Relaxed structures from a DFT study of these cases:
- a regular C-C bond with added S near the interface of SiO2 on the polar faces of 4H-SiC (model 4)
- a regular C-C bond near the interface of SiO2 on the polar faces of 4H-SiC (model 4)

They can include metastable forms and reference structures, such as a clean host or a free molecule. Learned potentials proposed many of the starting structures, and made any amorphous part.

A periodic cell (C92H8O62SSi118, charge +3, net moment 1 μB), relaxed in r2SCAN:
281
Lattice="11.0972 0 0 -0.4268 11.089 0 -0.2095 -0.4619 25.8273" pbc="T T T"
C 10.217 9.204 0.544
C 8.882 4.117 0.637
C 1.646 0.386 0.697
C 9.737 1.121 0.703
C 6.711 1.917 0.68
C 0.759 3.324 0.699
C -0.047 6.271 0.748
C 2.191 8.557 0.74
C 7.178 9.954 0.653
C 4.185 10.663 0.73
C 3.765 2.572 0.814
C 5.921 4.704 0.786
C 2.946 5.529 0.765
C 8.043 7.03 0.776
C 5.066 7.73 0.815
Si 6.31 0.161 1.247
Si 8.921 10.462 1.244
Si 0.347 1.608 1.331
Si 8.446 2.374 1.287
Si 2.467 3.815 1.342
Si 10.587 4.564 1.33
Si 1.671 6.788 1.29
Si 9.766 7.522 1.298
Si 0.793 9.753 1.302
Si 3.341 0.843 1.364
Si 7.626 5.306 1.361
Si 4.636 6.008 1.356
Si 6.763 8.239 1.371
Si 5.435 3.051 1.505
Si 3.842 8.981 1.509
C 6.349 0.126 3.185
C 0.361 1.593 3.224
C 8.469 2.345 3.202
C 2.487 3.808 3.245
C 10.6 4.552 3.227
C 1.659 6.788 3.206
C 9.761 7.518 3.206
C 0.794 9.721 3.204
C 8.909 10.458 3.169
C 3.354 0.844 3.256
C 5.473 3.056 3.34
C 7.619 5.291 3.251
C 4.653 6.013 3.255
C 6.773 8.255 3.254
C 3.809 8.984 3.34
Si 9.75 1.097 3.834
Si -0.052 6.281 3.841
Si 10.184 9.229 3.841
Si 7.204 9.979 3.844
Si 1.644 0.357 3.862
Si 6.782 1.828 3.88
Si 3.76 2.568 3.909
Si 0.783 3.316 3.864
Si 8.904 4.053 3.865
Si 5.925 4.789 3.909
Si 2.933 5.532 3.86
Si 8.062 7.016 3.867
Si 5.088 7.734 3.911
Si 2.078 8.49 3.881
Si 4.231 10.722 3.893
C 1.64 0.364 5.75
C 9.742 1.102 5.733
C 0.78 3.317 5.75
C 2.923 5.54 5.747
C -0.064 6.282 5.732
C 10.175 9.241 5.731
C 7.191 9.985 5.741
C 6.77 1.837 5.769
C 3.768 2.576 5.783
C 8.896 4.056 5.751
C 5.916 4.798 5.782
C 8.046 7.019 5.753
C 5.066 7.753 5.783
C 2.066 8.5 5.76
C 4.217 10.725 5.774
Si 8.047 0.607 6.401
Si 5.065 1.35 6.42
Si 2.063 2.091 6.399
Si 10.175 2.819 6.388
Si 7.199 3.559 6.408
Si 4.205 4.302 6.399
Si 1.214 5.042 6.374
Si 9.329 5.78 6.379
Si 6.343 6.518 6.41
Si 3.352 7.26 6.395
Si 0.358 8.004 6.381
Si 8.47 8.748 6.377
Si 5.494 9.484 6.408
Si 2.504 10.225 6.393
Si 10.601 10.963 6.374
C 11.024 -0.114 8.263
C 8.035 0.613 8.299
C 5.06 1.35 8.319
C 2.065 2.104 8.289
C 10.168 2.821 8.287
C 7.194 3.566 8.305
C 4.204 4.3 8.283
C 1.21 5.044 8.259
C 9.318 5.785 8.268
C 6.323 6.523 8.293
C 3.345 7.259 8.282
C 0.352 8.011 8.271
C 8.458 8.754 8.267
C 5.482 9.488 8.307
C 2.499 10.228 8.283
Si 1.637 0.38 8.89
Si 9.736 1.097 8.928
Si 3.776 2.586 8.926
Si 0.771 3.334 8.912
Si 8.903 4.065 8.925
Si 5.904 4.794 8.921
Si 2.916 5.527 8.895
Si -0.07 6.276 8.884
Si 8.03 7.026 8.884
Si 5.043 7.763 8.927
Si 2.066 8.5 8.898
Si 10.162 9.257 8.884
Si 7.189 9.984 8.938
Si 6.764 1.85 8.951
Si 4.198 10.713 8.95
C 8.025 7.03 10.746
C 1.636 0.386 10.755
C 9.727 1.088 10.827
C 3.781 2.579 10.828
C 0.76 3.335 10.802
C 8.909 4.072 10.823
C 5.903 4.789 10.813
C 2.92 5.503 10.769
C -0.063 6.274 10.756
C 5.036 7.763 10.82
C 2.066 8.491 10.775
C 10.163 9.261 10.755
C 7.185 9.987 10.838
C 6.769 1.856 10.859
C 4.193 10.71 10.864
Si 9.748 7.524 11.32
Si 3.327 0.869 11.443
Si 0.338 1.6 11.405
Si 2.474 3.781 11.427
Si 7.617 5.313 11.401
Si 4.609 6.028 11.412
Si 1.651 6.749 11.372
Si 6.755 8.26 11.433
Si 0.782 9.746 11.351
Si 6.336 0.132 11.498
Si 8.49 2.356 11.482
Si 5.473 3.074 11.481
Si 10.602 4.594 11.485
Si 3.74 8.979 11.494
Si 8.891 10.446 11.51
C 9.757 7.524 13.131
C 1.699 6.683 13.217
C 0.792 9.744 13.188
C 3.239 0.924 13.348
C 0.321 1.589 13.259
C 2.431 3.663 13.322
C 7.642 5.356 13.268
C 4.601 6.011 13.284
C 6.759 8.254 13.323
C 6.334 0.165 13.4
C 8.559 2.379 13.393
C 5.673 3.132 13.439
C 10.595 4.645 13.482
C 3.716 8.985 13.462
C 8.893 10.407 13.525
Si 8.126 7.068 13.825
Si 1.547 0.319 13.875
Si 5.979 4.949 13.916
Si 2.918 5.436 13.909
Si -0.009 6.488 13.945
Si 9.782 1.077 13.996
C 3.088 2.375 13.989
Si 0.693 3.303 13.967
Si 8.868 4.159 14.035
Si 5.067 7.727 13.953
Si 1.882 8.414 13.951
Si 10.319 9.087 13.954
Si 4.162 10.758 14.011
Si 6.95 1.827 14.062
Si 7.117 9.941 14.076
S 4.586 2.779 14.732
H 2.539 2.219 14.921
C 0.357 8.012 15.169
O 8.441 7.026 15.432
O 1.403 0.422 15.519
O 5.822 5.049 15.534
O 2.867 5.39 15.53
O 9.982 1.149 15.632
O 0.717 3.017 15.606
O 8.591 4.405 15.647
O 5.331 7.575 15.57
O 4.227 10.668 15.644
O 7.126 1.895 15.679
O 6.752 9.877 15.693
Si 0.369 1.516 16.201
H 0.355 8.057 16.251
Si 8.476 5.805 16.515
Si 5.654 6.316 16.566
Si 5.445 10.215 16.643
Si 2.941 5.491 17.149
Si 6.83 1.838 17.28
O 9.829 5.768 17.374
O 7.09 6.144 17.352
O 1.483 6.088 17.535
O 4.332 6.291 17.497
O 6.246 0.378 17.575
O 5.667 2.917 17.574
O 0.509 1.461 17.774
O 4.898 9.177 17.773
O 3.28 4.084 17.871
Si 0.012 6.216 18.242
O 8.111 1.972 18.259
Si 4.559 3.426 18.643
O -0.308 7.772 18.574
O 10.524 10.387 19.176
Si 0.26 0.879 19.264
Si 4.606 9.595 19.333
O 3.863 2.239 19.436
O 3.953 -0.3 19.451
O 0.068 5.232 19.545
Si 0.014 8.953 19.636
O 5.433 4.324 19.686
Si 8.553 1.968 19.839
O 1.614 9.008 19.779
O 10.17 1.786 19.901
O 5.988 10.004 20.002
O 1.643 0.968 20.09
Si 3.257 0.96 20.167
O 2.268 6.46 20.238
O 4.062 8.343 20.213
O 7.957 3.384 20.404
Si 2.555 8.011 20.637
O 7.983 0.765 20.775
Si 1.103 5.439 20.756
Si 6.471 3.886 20.866
O 8.276 9.273 20.941
O -0.497 8.467 21.099
Si 7.09 10.344 21.089
O 1.837 4.141 21.399
O 5.839 2.586 21.589
O 3.675 1.077 21.741
O 8.58 6.739 21.718
Si 9.168 8.245 21.788
O 6.549 5.125 21.898
O 0.406 6.151 22.037
O 2.162 8.197 22.219
Si 4.596 2.156 22.5
O 6.557 10.065 22.603
Si 7.498 6.103 22.745
O 3.823 3.507 22.949
Si 2.475 4.36 22.891
Si 1.401 7.001 23.022
O 2.628 5.938 23.315
O 6.645 7.368 23.392
O 9.188 8.541 23.405
Si 6.255 8.934 23.715
O 5.21 1.529 23.881
O 8.246 5.187 23.905
O 7.664 2.549 24.047
O 4.649 9.015 23.96
O 2.975 -0.339 24.135
O 0.97 1.417 24.1
O 10.132 3.273 24.086
O 1.514 3.901 24.089
O -0.007 10.037 24.066
O 0.347 7.444 24.182
Si 10.386 8.656 24.489
Si 8.66 3.739 24.558
Si 1.471 -0.003 24.655
Si 0.48 2.845 24.666
Si 6.275 2.271 24.837
Si 3.472 9.63 24.853
O 7.037 9.476 25.049
O 5.748 3.838 25.213
O 2.446 8.337 25.203
H 9.535 0.669 25.43
H 3.623 2.121 25.548
H 2.771 5.078 25.501
H -0.257 5.793 25.479
H 7.798 6.562 25.512
H 4.798 7.275 25.548

A periodic cell (C92H8O62SSi118, charge +2, net moment 2 μB), relaxed in r2SCAN:
281
Lattice="11.0972 0 0 -0.4268 11.089 0 -0.2095 -0.4619 25.8273" pbc="T T T"
C 10.216 9.206 0.548
C 8.883 4.116 0.641
C 1.645 0.386 0.702
C 9.736 1.119 0.709
C 6.711 1.915 0.684
C 0.76 3.323 0.703
C 2.187 8.556 0.749
C 7.177 9.955 0.667
C 4.182 10.662 0.735
C 3.765 2.57 0.82
C 5.92 4.706 0.795
C 2.945 5.528 0.77
C -0.047 6.272 0.753
C 8.043 7.028 0.782
C 5.067 7.73 0.819
Si 8.92 10.458 1.249
Si 6.311 0.155 1.251
Si 0.348 1.605 1.336
Si 8.447 2.371 1.292
Si 2.471 3.813 1.348
Si 10.589 4.563 1.335
Si 1.673 6.786 1.296
Si 9.766 7.519 1.302
Si 0.797 9.748 1.306
Si 3.343 0.84 1.369
Si 7.626 5.304 1.366
Si 4.638 6.006 1.359
Si 6.765 8.237 1.376
Si 5.438 3.051 1.51
Si 3.841 8.976 1.511
C 6.347 0.126 3.19
C 0.36 1.593 3.228
C 8.467 2.345 3.207
C 2.487 3.808 3.25
C 10.599 4.552 3.231
C 1.659 6.787 3.212
C 9.761 7.519 3.21
C 0.793 9.721 3.208
C 8.908 10.457 3.174
C 3.353 0.843 3.26
C 5.472 3.056 3.344
C 7.618 5.291 3.256
C 4.652 6.013 3.259
C 6.772 8.254 3.26
C 3.807 8.984 3.344
Si 9.748 1.098 3.836
Si -0.055 6.283 3.843
Si 10.182 9.231 3.843
Si 7.201 9.98 3.845
Si 1.642 0.358 3.864
Si 6.779 1.828 3.882
Si 3.758 2.568 3.91
Si 0.781 3.317 3.866
Si 8.901 4.055 3.868
Si 5.923 4.791 3.91
Si 2.931 5.534 3.863
Si 8.059 7.018 3.869
Si 5.085 7.736 3.913
Si 2.075 8.491 3.882
Si 4.228 10.723 3.895
C 9.742 1.101 5.735
C -0.064 6.281 5.736
C 10.175 9.24 5.734
C 7.191 9.984 5.743
C 1.64 0.363 5.753
C 6.77 1.837 5.772
C 3.768 2.576 5.785
C 0.78 3.317 5.753
C 8.896 4.055 5.755
C 5.916 4.797 5.785
C 2.923 5.539 5.751
C 8.046 7.018 5.756
C 5.066 7.752 5.786
C 2.066 8.499 5.762
C 4.216 10.724 5.777
Si 8.046 0.608 6.4
Si 5.063 1.35 6.419
Si 2.062 2.092 6.399
Si 10.173 2.82 6.388
Si 7.198 3.561 6.408
Si 4.203 4.303 6.398
Si 1.213 5.043 6.374
Si 9.328 5.781 6.379
Si 6.341 6.519 6.409
Si 3.351 7.26 6.394
Si 0.357 8.005 6.38
Si 8.468 8.749 6.376
Si 5.492 9.485 6.407
Si 2.502 10.225 6.392
Si 10.599 10.964 6.374
C 11.024 -0.116 8.264
C 8.036 0.612 8.3
C 5.061 1.349 8.321
C 2.066 2.102 8.291
C 10.169 2.82 8.289
C 7.195 3.564 8.306
C 4.205 4.299 8.284
C 1.211 5.043 8.261
C 9.319 5.784 8.27
C 6.324 6.521 8.295
C 3.345 7.258 8.283
C 0.352 8.009 8.273
C 8.458 8.753 8.268
C 5.483 9.486 8.309
C 2.499 10.227 8.285
Si 1.638 0.377 8.887
Si 9.738 1.095 8.925
Si 6.766 1.847 8.947
Si 3.777 2.583 8.923
Si 0.773 3.331 8.909
Si 8.905 4.063 8.921
Si 5.906 4.792 8.917
Si 2.918 5.524 8.892
Si -0.068 6.273 8.881
Si 8.032 7.023 8.881
Si 5.045 7.761 8.923
Si 2.068 8.497 8.895
Si 10.164 9.254 8.881
Si 7.19 9.982 8.934
Si 4.199 10.711 8.946
C 8.025 7.03 10.746
C 1.636 0.385 10.755
C 9.727 1.088 10.827
C 3.781 2.578 10.828
C 0.761 3.334 10.803
C 8.909 4.071 10.823
C 5.904 4.789 10.813
C 2.92 5.503 10.768
C -0.063 6.274 10.756
C 5.037 7.762 10.82
C 2.066 8.491 10.774
C 10.163 9.26 10.755
C 7.185 9.987 10.838
C 6.769 1.855 10.859
C 4.194 10.71 10.864
Si 9.75 7.521 11.316
Si 0.783 9.743 11.347
Si 3.328 0.867 11.438
Si 0.339 1.598 11.401
Si 2.475 3.78 11.422
Si 7.619 5.311 11.396
Si 4.61 6.026 11.407
Si 1.653 6.747 11.367
Si 6.756 8.258 11.428
Si 6.337 0.13 11.493
Si 8.491 2.354 11.477
Si 5.474 3.073 11.476
Si 10.603 4.592 11.479
Si 3.741 8.977 11.487
Si 8.892 10.444 11.503
C 9.757 7.523 13.13
C 1.699 6.682 13.216
C 0.792 9.743 13.186
C 3.24 0.922 13.346
C 0.322 1.588 13.258
C 2.431 3.662 13.32
C 7.643 5.356 13.267
C 4.602 6.011 13.283
C 6.76 8.254 13.322
C 6.335 0.164 13.4
C 8.56 2.378 13.393
C 5.675 3.132 13.438
C 10.596 4.644 13.481
C 3.716 8.985 13.46
C 8.894 10.406 13.526
Si 8.126 7.069 13.82
Si 1.548 0.318 13.869
Si 5.979 4.948 13.909
Si 2.918 5.436 13.902
Si -0.009 6.487 13.94
Si 5.067 7.728 13.947
Si 1.882 8.414 13.946
Si 10.318 9.088 13.949
Si 9.782 1.077 13.99
C 3.089 2.375 13.987
Si 0.694 3.303 13.961
Si 8.869 4.159 14.03
Si 4.162 10.758 14.005
Si 6.949 1.828 14.056
Si 7.117 9.942 14.071
S 4.586 2.777 14.73
H 2.539 2.218 14.918
C 0.357 8.012 15.166
O 8.439 7.028 15.431
O 1.405 0.42 15.517
O 5.826 5.051 15.53
O 2.868 5.391 15.528
O 9.983 1.149 15.63
O 0.719 3.018 15.604
O 8.596 4.406 15.646
O 5.329 7.577 15.568
O 4.225 10.665 15.641
O 7.127 1.896 15.677
O 6.753 9.879 15.692
Si 0.371 1.515 16.193
H 0.355 8.057 16.248
Si 8.477 5.807 16.509
Si 5.657 6.317 16.558
Si 5.443 10.215 16.636
Si 2.944 5.492 17.143
Si 6.829 1.837 17.275
O 7.091 6.145 17.349
O 9.828 5.772 17.376
O 1.485 6.089 17.535
O 4.335 6.29 17.494
O 6.239 0.38 17.571
O 5.672 2.921 17.577
O 0.51 1.462 17.769
O 4.899 9.18 17.773
O 3.281 4.087 17.871
Si 0.014 6.219 18.239
O 8.109 1.964 18.259
Si 4.561 3.43 18.642
O -0.304 7.776 18.574
O 10.526 10.39 19.175
Si 0.261 0.882 19.258
Si 4.607 9.6 19.332
O 3.952 -0.296 19.45
O 3.864 2.243 19.433
O 0.071 5.239 19.545
Si 0.014 8.956 19.637
O 5.433 4.328 19.688
Si 8.551 1.964 19.838
O 1.615 9.013 19.782
O 10.17 1.787 19.896
O 5.987 10.011 20.003
O 1.643 0.973 20.086
Si 3.258 0.965 20.167
O 2.271 6.466 20.236
O 4.063 8.35 20.212
O 7.953 3.38 20.401
Si 2.556 8.016 20.64
O 7.988 0.762 20.778
Si 1.106 5.447 20.757
Si 6.47 3.887 20.868
O 8.273 9.268 20.94
O -0.499 8.472 21.098
Si 7.089 10.342 21.095
O 1.838 4.147 21.398
O 5.834 2.59 21.589
O 3.675 1.081 21.74
O 8.585 6.739 21.724
Si 9.169 8.247 21.795
O 6.554 5.128 21.896
O 0.41 6.16 22.036
O 2.164 8.201 22.22
Si 4.595 2.157 22.507
O 6.558 10.062 22.606
Si 7.502 6.103 22.752
Si 2.469 4.362 22.895
O 3.815 3.506 22.951
Si 1.402 7.008 23.03
O 2.628 5.94 23.312
O 6.645 7.369 23.389
O 9.19 8.547 23.406
Si 6.253 8.935 23.726
O 5.212 1.53 23.882
O 8.249 5.182 23.904
O 7.661 2.549 24.048
O 4.647 9.019 23.957
O 2.975 -0.343 24.137
O 0.983 1.421 24.103
O 10.129 3.262 24.089
O 1.499 3.909 24.084
O -0.009 10.043 24.069
O 0.342 7.45 24.18
Si 10.384 8.663 24.501
Si 8.659 3.733 24.569
Si 1.474 -0.002 24.665
Si 0.479 2.843 24.676
Si 6.275 2.272 24.848
Si 3.471 9.626 24.863
O 7.039 9.469 25.053
O 5.745 3.835 25.216
O 2.449 8.332 25.203
H 9.533 0.668 25.436
H 2.771 5.076 25.506
H -0.258 5.793 25.485
H 7.795 6.563 25.518
H 3.623 2.12 25.553
H 4.798 7.274 25.554

A periodic cell (C92H8O62SSi118, charge -1, net moment 1 μB), relaxed in r2SCAN:
281
Lattice="11.0972 0 0 -0.4268 11.089 0 -0.2095 -0.4619 25.8273" pbc="T T T"
C 8.883 4.112 0.647
C 10.21 9.207 0.551
C 1.642 0.385 0.705
C 9.733 1.115 0.714
C 6.708 1.911 0.682
C 0.76 3.322 0.705
C 7.173 9.956 0.69
C 4.177 10.659 0.737
C 3.764 2.568 0.823
C 5.916 4.709 0.806
C 2.941 5.527 0.773
C -0.049 6.271 0.756
C 8.039 7.026 0.788
C 5.066 7.73 0.822
C 2.179 8.554 0.759
Si 6.31 0.146 1.256
Si 0.347 1.601 1.34
Si 8.446 2.364 1.298
Si 10.591 4.561 1.341
Si 1.675 6.781 1.302
Si 9.764 7.513 1.307
Si 0.8 9.74 1.309
Si 8.916 10.452 1.259
Si 3.345 0.835 1.373
Si 2.475 3.81 1.354
Si 7.622 5.297 1.371
Si 4.639 6 1.361
Si 6.764 8.231 1.385
Si 5.44 3.05 1.512
Si 3.837 8.965 1.512
C 6.341 0.124 3.192
C 0.356 1.593 3.227
C 8.462 2.344 3.207
C 10.596 4.551 3.232
C 1.655 6.785 3.215
C 9.757 7.518 3.212
C 0.788 9.72 3.21
C 8.905 10.456 3.178
C 3.347 0.842 3.26
C 5.469 3.055 3.344
C 2.483 3.808 3.25
C 7.616 5.289 3.258
C 4.647 6.013 3.26
C 6.767 8.251 3.263
C 3.802 8.982 3.343
Si 9.742 1.099 3.838
Si -0.061 6.285 3.846
Si 10.176 9.233 3.847
Si 7.193 9.981 3.846
Si 1.635 0.358 3.865
Si 6.77 1.829 3.886
Si 3.751 2.569 3.911
Si 0.776 3.319 3.869
Si 8.895 4.056 3.872
Si 5.916 4.794 3.911
Si 2.924 5.537 3.865
Si 8.054 7.019 3.871
Si 5.076 7.738 3.915
Si 2.068 8.493 3.882
Si 4.22 10.723 3.896
C 1.635 0.362 5.75
C 9.739 1.1 5.731
C 2.919 5.537 5.748
C -0.069 6.279 5.735
C 10.171 9.239 5.733
C 7.186 9.982 5.739
C 6.766 1.834 5.769
C 3.764 2.574 5.779
C 0.776 3.315 5.75
C 8.893 4.052 5.754
C 5.913 4.796 5.78
C 8.044 7.016 5.753
C 5.061 7.751 5.782
C 2.061 8.497 5.759
C 4.211 10.722 5.772
Si 8.042 0.606 6.4
Si 5.056 1.35 6.42
Si 2.057 2.091 6.401
Si 10.168 2.82 6.393
Si 7.192 3.56 6.41
Si 4.198 4.302 6.398
Si 1.208 5.042 6.377
Si 9.321 5.78 6.383
Si 6.336 6.522 6.407
Si 3.345 7.259 6.396
Si 0.351 8.005 6.382
Si 8.462 8.748 6.378
Si 5.485 9.485 6.408
Si 2.496 10.225 6.394
Si 10.593 10.964 6.376
C 11.019 -0.117 8.261
C 8.035 0.608 8.288
C 5.054 1.347 8.31
C 2.061 2.101 8.284
C 10.165 2.819 8.29
C 7.188 3.562 8.299
C 4.2 4.297 8.274
C 1.206 5.041 8.259
C 9.312 5.78 8.268
C 6.321 6.525 8.28
C 3.341 7.256 8.279
C 0.346 8.006 8.269
C 8.453 8.751 8.264
C 5.478 9.487 8.303
C 2.493 10.225 8.28
Si 1.634 0.376 8.891
Si 9.732 1.094 8.932
Si 6.762 1.838 8.947
Si 3.775 2.582 8.932
Si 0.772 3.328 8.919
Si 8.896 4.058 8.931
Si 5.9 4.797 8.915
Si 2.918 5.518 8.897
Si -0.074 6.268 8.883
Si 8.024 7.02 8.885
Si 5.043 7.759 8.925
Si 2.063 8.494 8.894
Si 10.158 9.252 8.882
Si 7.185 9.982 8.938
Si 4.195 10.713 8.95
C 1.632 0.385 10.748
C 8.018 7.027 10.743
C 10.157 9.258 10.749
C 9.719 1.089 10.826
C 6.765 1.838 10.825
C 3.786 2.578 10.814
C 0.763 3.332 10.805
C 8.897 4.066 10.823
C 5.895 4.804 10.779
C 2.917 5.499 10.764
C -0.07 6.269 10.75
C 5.032 7.764 10.813
C 2.059 8.487 10.765
C 7.178 9.987 10.836
C 4.186 10.709 10.854
Si 9.741 7.518 11.313
Si 0.779 9.744 11.34
Si 0.332 1.595 11.403
Si 2.49 3.768 11.446
Si 7.599 5.304 11.41
Si 4.61 6.022 11.408
Si 1.65 6.738 11.364
Si 6.751 8.26 11.43
Si 6.325 0.138 11.5
Si 3.328 0.876 11.45
Si 8.462 2.349 11.498
Si 5.503 3.081 11.492
Si 10.595 4.583 11.482
Si 3.736 8.978 11.484
Si 8.885 10.446 11.505
C 9.75 7.522 13.123
C 1.694 6.671 13.205
C 0.783 9.739 13.175
C 3.244 0.917 13.34
C 0.311 1.583 13.257
C 5.742 3.172 13.299
C 2.467 3.651 13.343
C 7.625 5.368 13.274
C 4.597 6.025 13.282
C 6.755 8.264 13.321
C 6.318 0.162 13.409
C 8.522 2.36 13.408
C 3.708 8.985 13.436
C 10.589 4.632 13.472
C 8.888 10.406 13.518
Si 1.559 0.323 13.846
Si 8.113 7.063 13.808
Si 0.716 3.298 13.947
Si 5.923 4.86 13.885
Si 2.933 5.415 13.898
Si -0.014 6.478 13.921
Si 5.056 7.728 13.932
Si 1.883 8.409 13.92
Si 10.313 9.088 13.932
Si 9.752 1.091 13.983
Si 8.843 4.147 14.011
Si 4.143 10.776 14.001
Si 6.8 1.905 14.053
C 3.109 2.34 14.053
Si 7.105 9.963 14.063
H 2.383 2.144 14.833
C 0.354 8.008 15.149
S 4.411 2.618 15.203
O 8.443 7.053 15.425
O 1.379 0.39 15.504
O 5.864 5.075 15.513
O 2.834 5.472 15.53
O 9.968 1.13 15.631
O 0.686 3.017 15.601
O 8.629 4.424 15.645
O 5.327 7.605 15.563
O 4.189 10.511 15.627
O 7.169 1.944 15.679
O 6.776 9.905 15.705
Si 0.361 1.504 16.16
H 0.361 8.058 16.231
Si 8.48 5.822 16.486
Si 5.677 6.326 16.52
Si 5.436 10.209 16.611
Si 2.964 5.52 17.13
Si 6.826 1.848 17.245
O 7.105 6.168 17.347
O 9.828 5.807 17.382
O 6.143 0.423 17.523
O 4.365 6.3 17.484
O 1.509 6.129 17.566
O 0.504 1.455 17.747
O 5.783 3.007 17.679
O 4.955 9.185 17.805
O 3.276 4.143 17.932
Si 0.024 6.246 18.224
O 8.11 1.865 18.262
Si 4.578 3.476 18.646
O -0.299 7.8 18.593
Si 0.267 0.91 19.238
O -0.565 10.412 19.202
Si 4.619 9.637 19.331
O 3.931 -0.288 19.435
O 3.902 2.255 19.418
O 0.083 5.274 19.546
Si 0.019 8.976 19.651
Si 8.555 1.951 19.823
O 5.388 4.374 19.752
O 1.617 9.03 19.812
O 10.18 1.815 19.888
O 5.966 10.108 20.039
O 1.651 1.015 20.068
Si 3.267 0.993 20.141
O 4.08 8.395 20.238
O 2.303 6.49 20.257
O 7.935 3.372 20.362
Si 1.123 5.476 20.749
Si 2.576 8.041 20.657
O 8.049 0.767 20.829
Si 6.468 3.892 20.866
O 8.236 9.241 20.938
O -0.506 8.505 21.114
Si 7.096 10.361 21.119
O 1.839 4.166 21.392
O 5.85 2.589 21.598
O 3.679 1.097 21.722
O 8.607 6.736 21.742
Si 9.164 8.254 21.804
O 6.586 5.117 21.912
O 0.425 6.186 22.029
O 2.179 8.216 22.239
Si 4.599 2.164 22.503
O 6.574 10.071 22.629
Si 7.519 6.101 22.769
O 3.814 3.515 22.937
Si 2.466 4.368 22.892
Si 1.408 7.024 23.042
O 2.626 5.944 23.319
O 6.65 7.37 23.382
O 9.185 8.566 23.411
Si 6.257 8.936 23.744
O 5.21 1.537 23.878
O 8.267 5.182 23.917
O 7.658 2.552 24.049
O 4.648 9.024 23.952
O 2.975 -0.347 24.137
O 0.989 1.42 24.105
O 10.128 3.251 24.092
O 1.49 3.904 24.069
O -0.009 10.047 24.07
O 0.33 7.457 24.175
Si 10.376 8.673 24.516
Si 8.662 3.727 24.587
Si 1.476 -0.004 24.678
Si 0.48 2.839 24.686
Si 6.272 2.274 24.858
Si 3.469 9.62 24.872
O 7.044 9.453 25.064
O 5.739 3.834 25.213
O 2.451 8.325 25.195
H 9.528 0.663 25.441
H 2.767 5.074 25.51
H -0.263 5.791 25.489
H 7.788 6.567 25.526
H 3.619 2.118 25.557
H 4.799 7.273 25.556
